Computed values

Calculations on RbCl3(100) surface [P-1, No. 2] (5.5 Å film) with r2SCAN meta-GGA yield an ionisation energy of 7.20 eV.